Calculated properties

Fr2CuInCl6 in Fm-3m / r²SCAN+rVV10 / energy above hull: 22 meV/atom / density: 5.22 g/cm³ / formation energy with spin-orbit coupling: -1.680 eV/atom
BaAg2CuF6 in P2_1/c / r2SCAN / elastic constant (C46): 6.8 GPa
WRh2Cu in Pmmn / r2SCAN / mean interband ε2 from 800 to 2500 nm: 46
Sr3Cu4Si4 in Immm / r2SCAN / unscreened plasma energy of free electrons: 3.92 eV / least unscreened plasma energy over polarisations: 3.21 eV / lowest plasmon: 13.44 eV / plasmonic quality −ε1/ε2 at 633 nm: 0.14 / sunlight absorbed by an opaque piece: 46 % / daylight through a 10 nm film: 43 %
Pb3MnCl8 in C222 / r²SCAN+U+rVV10 / other spins edge below the valence band top: 0.09 eV / other spins edge above the conduction band bottom: 0.00 eV
CaZr3Rh4 in R-3m / r2SCAN / wavelength (dip in reflectance): 440 nm / reflectance (dip in reflectance): 38 %
La5Ag5Zn2 in C2/m / r2SCAN / permittivity at 633 nm (ε1): -10 / permittivity at 633 nm (ε2): 12
Sr3AuN in Pm-3m / r²SCAN+rVV10 / calculated band gap: 0.00 eV
Zr2AlSn in P21/m / r2SCAN / elastic constant (C44): 110 GPa / elastic constant (C55): 44.8 GPa / elastic constant (C66): 48.1 GPa / elastic constant (C15): -21.2 GPa / elastic constant (C25): 12.8 GPa / elastic constant (C35): -12.6 GPa
La2In3 in Fdd2 / r2SCAN / states at the Fermi level per eV per atom of its element (La 5d): 1.24 / states at the Fermi level per eV per atom of its element (La 4f): 0.11 / states at the Fermi level per eV per atom of its element (In 5s): 0.042 / states at the Fermi level per eV per atom of its element (In 5p): 0.43
RbMnCr2O8 in P-1 / r²SCAN+U / electron mass (at 9° from a): 5.6 m_e / electron mass (at 18° from the normal to the ac plane): 16 m_e / electron mass (at 19° from c): 36 m_e
Sr3CaZn8 in R3m / r2SCAN / volume: 21.6 Å³ per atom